Simulation summary

## reaction Ti(CH3)2Cp2(g) + 2 SiHCl3(g) + 6 H2(g) → TiSi2(s) + 6 C2H4(g) + 6 HCl(g)
RPBE//rev-vdW-DF2 results
remark: this method missed its lab check, putting depositions too far uphill
ΔE$_{rxn}$ (electronic): 3.94 eV
free energy of reaction, ΔG$_{r}$, at 200 °C and a partial pressure of 1 bar for each gas: 1.59 eV
free energy of reaction, ΔG$_{r}$, at 300 °C and a partial pressure of 1 bar for each gas: 1.01 eV
free energy of reaction, ΔG$_{r}$, at 400 °C and a partial pressure of 1 bar for each gas: 0.46 eV